{"compound": "amorphous SiO2 with 4.1 OH per nm²", "system": "band of the bend of OH bonded to Si (the higher in wavenumber of 2 such; one mode per cell) at the reacting site after the step O-H* + Si(nPr)(OMe)3 → O-Si(OMe)3* + C3H8, 1.5 nm² cell", "method": "PBEsol", "remark": "not checked against measurements; one small patch, and a learned potential made the glass; the product may have lower forms", "out-of-plane IR intensity per cell [km/mol]": 26}